First-principles data

5-coordinate surface site on α-AlF3(01-12), reaction Al(CH3)2* + F* → Al vacancy + AlF(CH3)2(g) at a top Al atom (originally bonded to 5 F), lateral cell area of 1.92 nm² | HSE06-D3(BJ)//r2SCAN+rVV10 (remark: not checked against measurements) | desorption energy of the etch product 3.00 eV
HfF4(100), reaction Hf(CH3)4* → Hf vacancy + Hf(CH3)4(g) at a top Hf atom (originally bonded to 6 F), lateral cell area of 1.52 nm² | rev-vdW-DF2//r2SCAN+rVV10 (remark: not checked against measurements) | desorption energy of the etch product 1.45 eV
β-ZrF4 (-111) facet, reaction Zr(acac)2* + 2 F* → Zr vacancy + ZrF2(acac)2(g) at a top Zr atom (originally bonded to 6 F), lateral cell area of 1.80 nm² | rev-vdW-DF2//r2SCAN+rVV10 (remark: not checked against measurements) | desorption energy of the etch product 2.03 eV
fluorinated w-ZnO(10-10) (11.9 F/nm²), reaction Zn(en)* + 2 F* → Zn vacancy + ZnF2(en)(g) (en = ethylenediamine) at a top Zn atom (originally bonded to 4 F and 1 O), lateral cell area of 1.34 nm² | rev-vdW-DF2//r2SCAN+rVV10 (remark: not checked against measurements; the surface is metastable, as it has a lower form) | desorption energy of the etch product 2.59 eV
amorphous HfF4, reaction HfCl3* + F* → Hf vacancy + HfFCl3(g) at a top Hf atom (originally bonded to 6 F), 1.39 nm² cell | RPBE//r2SCAN+rVV10 (remark: not checked against measurements; a state may be metastable; one site of one small amorphous model) | desorption energy of the etch product 0.10 eV
fluorinated (-111) facet of m-HfO2 carrying 18.3 F per square nanometre, reaction HfI* + 3 F* → Hf vacancy + HfF3I(g) at a top Hf atom (originally bonded to already come out onto the surface, 6.3 Å from its site, and has 6 F), rebuilt surface, 1.31 nm² simulation cell | r2SCAN+rVV10 (remark: not checked against measurements; the surface has many rebuilt forms, and lower ones may exist; the surface is metastable, as it has a lower form) | desorption energy of the etch product 2.80 eV
bare monoclinic HfO2(-111), reaction Hf(hfac)4* + 4 H* (on O) → Hf vacancy holding 4 H + Hf(hfac)4(g) at a top Hf atom (originally bonded to 6 O), 1.31 nm² cell | rev-vdW-DF2//r2SCAN+rVV10 (remark: not checked against measurements; a state may be metastable; crowded by its periodic images) | desorption energy of the etch product 2.32 eV
MgCl2(10-14), reaction Mg(OCH3)2* → Mg vacancy + Mg(OCH3)2(g) at a top Mg atom (originally bonded to 5 Cl), 1.56 nm² cell | HSE06-D3(BJ)//r2SCAN+rVV10 (remark: not checked against measurements) | desorption energy of the etch product 4.60 eV
fluorinated bixbyite In2O3(111), with 3.4 F per nm², reaction In(py)* + 3 F* → In vacancy + InF3(py)(g) (py = pyridine) at a top In atom (originally bonded to 3 O and 3 F), 1.78 nm² cell | RPBE//r2SCAN+rVV10 (remark: not checked against measurements; a state may be metastable) | desorption energy of the etch product 2.43 eV
fluorinated α-Al2O3(0001), with 15.3 F per nm², reaction AlI3* → Al vacancy + AlI3(g) at a top Al atom (originally bonded to 3 O and 3 F), 1.37 nm² cell | rev-vdW-DF2//r2SCAN+rVV10 (remark: not checked against measurements) | desorption energy of the etch product 0.69 eV
CuCl2(001), reaction Cu(py)* + 2 Cl* → Cu vacancy + CuCl2(py)(g) (py = pyridine) at a top Cu atom (originally bonded to 4 Cl), lateral cell area of 1.67 nm² | r2SCAN+rVV10 (remark: not checked against measurements; a lower magnetic state may exist; a state may be metastable) | desorption energy of the etch product 2.39 eV
GaF3(01-12) at its fivefold site, reaction Ga* + 3 F* → Ga vacancy + GaF3(g) at a top Ga atom (originally bonded to 5 F), lateral cell area of 2.01 nm² | RPBE//r2SCAN+rVV10 (remark: not checked against measurements) | desorption energy of the etch product 2.28 eV
bare hexagonal La2O3(0001), reaction LaCl3(PEt3)* + 3 H* (on O) → La vacancy holding 3 H + LaCl3(PEt3)(g) at a top La atom (originally bonded to 6 O), 1.20 nm² cell | rev-vdW-DF2//r2SCAN+rVV10 (remark: not checked against measurements; a state may be metastable) | desorption energy of the etch product 4.04 eV
CaF2(111), reaction Ca(acac)* + F* → Ca vacancy + CaF(acac)(g) at a top Ca atom (originally bonded to 7 F), 1.52 nm² cell | ωB97M-V//r2SCAN+rVV10 (remark: not checked against measurements) | desorption energy of the etch product 5.52 eV
bare bixbyite-type Y2O3(111), reaction Y(HCOO)3* + 3 H* (on O) → Y vacancy holding 3 H + Y(HCOO)3(g) at a top Y atom (originally bonded to 5 O), lateral cell area of 1.94 nm² | HSE06-D3(BJ)//r2SCAN+rVV10 (remark: not checked against measurements; a state may be metastable) | desorption energy of the etch product 5.96 eV
NiCl2(10-14), reaction Ni(PEt3)* + 2 Cl* → Ni vacancy + NiCl2(PEt3)(g) at a top Ni atom (originally bonded to 5 Cl), lateral cell area of 1.44 nm² | rev-vdW-DF2//r2SCAN+rVV10 (remark: not checked against measurements; a structure isn't fully relaxed; another spin state is close in energy; its electronic state is in doubt) | desorption energy of the etch product 2.48 eV
LaF3(0001), reaction LaBr2* + F* → La vacancy + LaFBr2(g) at a top La atom (originally bonded to 9 F), lateral cell area of 1.33 nm² | rev-vdW-DF2//r2SCAN+rVV10 (remark: not checked against measurements) | desorption energy of the etch product 5.69 eV
InF3(01-12), reaction In(OCH3)3* → In vacancy + In(OCH3)3(g) at a top In atom (originally bonded to 6 F), lateral cell area of 1.17 nm² | r2SCAN+rVV10 (remark: not checked against measurements) | desorption energy of the etch product 5.46 eV
Pt(111) with an adatom, reaction PtCl2(NH3)2* → PtCl2(NH3)2(g) at the added Pt atom (originally bonded to 3 Pt), lateral cell area of 1.67 nm² | rev-vdW-DF2//r2SCAN+rVV10 (remark: not checked against measurements; a state may be metastable; its electronic state is in doubt; r2SCAN+rVV10's magnetism here may be an artefact) | desorption energy of the etch product 2.32 eV
fluorinated β-Ga2O3(010) with 11.6 F/nm², reaction GaH2* + F* → Ga vacancy + GaH2F(g) at a top Ga atom (originally bonded to 3 F and 2 O), lateral cell area of 1.37 nm² | ωB97M-V//r2SCAN+rVV10 (remark: not checked against measurements; a state may be metastable; the surface is metastable, as it has a lower form) | desorption energy of the etch product 3.38 eV
Co(0001) with an adatom, reaction Co(PF3)2* → Co(PF3)2(g) at the added Co atom (originally bonded to 3 Co), lateral cell area of 1.31 nm² | r2SCAN+rVV10 (remark: not checked against measurements; a state may be metastable) | desorption energy of the etch product 3.98 eV
amorphous AlOF (a-AlOF), reaction Al(HCOO)3* → Al vacancy + Al(HCOO)3(g) at a top Al atom (originally bonded to 4 F and 2 O), rebuilt surface, 1.39 nm² simulation cell | rev-vdW-DF2//r2SCAN+rVV10 (remark: not checked against measurements; a state may be metastable; one site of one small amorphous model) | desorption energy of the etch product 4.55 eV
LiF(100), reaction Li(CO)2* + F* → Li vacancy + LiF(CO)2(g) at a top Li atom (originally bonded to 5 F), lateral cell area of 1.18 nm² | ωB97M-V//r2SCAN+rVV10 (remark: not checked against measurements; a state may be metastable) | desorption energy of the etch product 2.04 eV
ZnF2(110), reaction Zn(hfac)* + F* → Zn vacancy + ZnF(hfac)(g) at a top Zn atom (originally bonded to 5 F), lateral cell area of 1.65 nm² | r2SCAN+rVV10 (remark: not checked against measurements) | desorption energy of the etch product 4.15 eV
ScF3(100) at its fivefold site, reaction Sc(HCOO)3* → Sc vacancy + Sc(HCOO)3(g) at a top Sc atom (originally bonded to 5 F), lateral cell area of 1.62 nm² | ωB97M-V//r2SCAN+rVV10 (remark: not checked against measurements; a state may be metastable; the vacancy's form may be peculiar to r2SCAN+rVV10) | desorption energy of the etch product 5.96 eV